Calculated properties

| Crystal | Functional | Average DOS within approximately ±0.4 eV of the Fermi level [states/eV per atom] |
|---|---|---|
| Mg2Y Laves phase | PBE | 0.995 |